Computed values

With PBEsol, we obtain for Al<sub>2</sub>Ga<sub>2</sub>P<sub>3</sub>Sb (Cm) (remark: doubtful) a mean electron mass of 0.30 electron masses. Calculations on NiRu<sub>2</sub>GeSi<sub>2</sub> (P4/mmm) with LAK yield a density of states within about 0.2 eV of the Fermi level of 0.298 states/eV per atom. With LAK, we obtain for Sc<sub>2</sub>MgSe<sub>4</sub> (I-4) a mean electron mass of 1.34 electron masses. With TASK, we obtain for ZnYGaSe2Te2 (C2) a computed band gap of 2.1 eV. With r²SCAN+SOC, we obtain for ErCsSe2 (R-3m, No. 166) a net moment of 0.7 μB per atom. With PBEsol, we obtain for CuSe2F (C2221) an energy of formation of -0.6 eV per atom. Calculations on Pb<sub>5</sub>GeO<sub>8</sub> (P-1) with MVS yield a hole mass (harmonic mean over directions) of 1.260 m_e and a median energy of the optical transitions of 5.898 eV. Calculations on MnNiP (P4/nmm) with BEEF-vdW (remark: doubtful: it includes the strain energy of another functional's geometry) yield an energy of formation of -0.5 eV per atom. Calculations on MgPbSe<sub>2</sub> (C2/m) with PET-MAD-S 1.6 (machine-learned potential) yield a volume of 25 Å³ per atom. With PBEsol, we obtain for YbTlSe<sub>2</sub> (P6<sub>3</sub>/mmc) a mean electron mass of 0.32 electron masses. Calculations on Ni<sub>4</sub>Rh (I4/mmm) with HSE12s yield a net moment of 0.9 μB per atom. With PBEsol, we obtain for Sc<sub>4</sub>P<sub>2</sub>SbAsO<sub>16</sub> (Immm) (uniaxial strain ∥ [010]: +2.4%) an onset of strong absorption (10 per μm) of 4.442 eV, a reflectance at 589 nm of 15.39 %, a refractive index at 589 nm of 2.288, an extinction coefficient at 589 nm of 0.075, a refractive index at 193 nm of 2.296 and an extinction coefficient at 193 nm of 0.872.